NiCrV₆ (Cmmm) by r2SCAN with spin–orbit coupling → m_orb(Ni) for M ∥ b 0.020 μ_B, orbital moment of Ni for c-axis magnetisation 0.021 μ_B
MnSi₂O₅ (C2/c) by r2SCAN with spin–orbit coupling → m_orb(Mn) for M ∥ b 0.002 μ_B, μ_orb of Mn (spins ∥ [1 0 −0.18]) 0.002 μ_B
PdIrRhNi (P4mm) by r2SCAN with spin–orbit coupling → orbital moment of Rh for c-axis magnetisation 0.015 μ_B, orbital moment of Ir for c-axis magnetisation 0.027 μ_B, orbital moment of Pd for c-axis magnetisation 0.028 μ_B, orbital moment per Ni atom (M ∥ a) 0.036 μ_B, orbital moment per Rh atom (M ∥ a) 0.012 μ_B
W₂CrLiO₈ (C2/c) by r2SCAN with spin–orbit coupling → μ_orb of Cr (spins ∥ [−0.19 0 1]) -0.039 μ_B
β-RbMnCl₃·2H₂O by r2SCAN with spin–orbit coupling → μ_orb of Mn (spins ∥ [1 −0.55 0.77]) 0.005 μ_B, μ_orb of Mn (spins ∥ [0.35 1 0.74]) 0.003 μ_B
CuNi₂Fe₂ (C2/m) by r2SCAN with spin–orbit coupling → Fe orbital moment for magnetization along [103] 0.060 μ_B, Ni orbital moment for magnetization along [103] 0.060 μ_B, Cu orbital moment for magnetization along [103] 0.004 μ_B, m_orb(Fe) for M ∥ b 0.052 μ_B
TiCrLaCaO₆ (Pc) by r2SCAN with spin–orbit coupling → μ_orb of Cr (spins ∥ [1 0 −0.16]) -0.023 μ_B
WCrN₂ (Amm2) by r2SCAN with spin–orbit coupling → orbital moment of Cr for c-axis magnetisation -0.010 μ_B, m_orb(Cr) for M ∥ b -0.012 μ_B
Fe₅Si (P3̄m1) by r2SCAN with spin–orbit coupling → orbital moment of Si for c-axis magnetisation -0.002 μ_B, orbital moment per Si atom (M ∥ a) -0.002 μ_B
VInF₆ (P3̄1c) by r2SCAN with spin–orbit coupling → orbital moment of V for c-axis magnetisation -0.027 μ_B, V orbital moment for magnetization along [1 1̄ 0] -0.038 μ_B
Co₉FeV₂ (P4/mmm) by r2SCAN with spin–orbit coupling → orbital moment of Fe for c-axis magnetisation 0.054 μ_B, orbital moment per Fe atom (M ∥ a) 0.053 μ_B
MnNiCu2 (I-4m2) by r2SCAN with spin–orbit coupling → orbital moment of Mn for c-axis magnetisation 0.013 μ_B, orbital moment per Mn atom (M ∥ a) 0.015 μ_B
Co₂Te₃ (R3̄c) by r2SCAN with spin–orbit coupling → orbital moment of Te for c-axis magnetisation 0.021 μ_B, orbital moment per Te atom (M ∥ a) 0.014 μ_B
Au₂MnZr₆ (P6̄2m) by r2SCAN with spin–orbit coupling → orbital moment of Mn for c-axis magnetisation 0.007 μ_B, orbital moment per Mn atom (M ∥ a) 0.000 μ_B
Ni₂CoFe (I4/mmm) by r2SCAN with spin–orbit coupling → orbital moment of Fe for c-axis magnetisation 0.050 μ_B, orbital moment per Fe atom (M ∥ a) 0.051 μ_B
Co2RhPt9 (P4/mmm) by r2SCAN with spin–orbit coupling → orbital moment of Co for c-axis magnetisation 0.042 μ_B, orbital moment per Co atom (M ∥ a) 0.053 μ_B
CoFeScB₂ (I4̄m2) by r2SCAN with spin–orbit coupling → orbital moment of Fe for c-axis magnetisation 0.037 μ_B
Na2LiCrH6 (Fm-3m) by r2SCAN with spin–orbit coupling → orbital moment of Cr for c-axis magnetisation -0.013 μ_B, orbital moment per Cr atom (M ∥ a) -0.013 μ_B
MnNaP (P4/nmm) by r2SCAN with spin–orbit coupling → orbital moment of Mn for c-axis magnetisation 0.007 μ_B, orbital moment per Mn atom (M ∥ a) 0.007 μ_B
MnCa₂O₄ (I4/mmm) by r2SCAN with spin–orbit coupling → orbital moment of Mn for c-axis magnetisation -0.016 μ_B, Mn orbital moment for magnetization along [1 1̄ 0] -0.013 μ_B
Mn₆NbGe₆ (P6/mmm) by r2SCAN with spin–orbit coupling → orbital moment of Mn for c-axis magnetisation 0.024 μ_B, orbital moment per Mn atom (M ∥ a) 0.022 μ_B
CrNi8Ir2 (C2/m) by r2SCAN with spin–orbit coupling → μ_orb of Cr (spins ∥ [0.82 0 1]) 0.017 μ_B, μ_orb of Ir (spins ∥ [0.82 0 1]) 0.076 μ_B, m_orb(Cr) for M ∥ b 0.010 μ_B, m_orb(Ir) for M ∥ b 0.068 μ_B
FeKS₂ (C2/c) by r2SCAN with spin–orbit coupling → m_orb(Fe) for M ∥ b 0.032 μ_B, μ_orb of Fe (spins ∥ [1 0 0.35]) 0.032 μ_B
MnCuS₄ (P2₁/c) by r2SCAN with spin–orbit coupling → μ_orb of Cu (spins ∥ [0.07 0 1]) 0.017 μ_B, μ_orb of Mn (spins ∥ [0.07 0 1]) 0.004 μ_B, m_orb(Mn) for M ∥ b 0.004 μ_B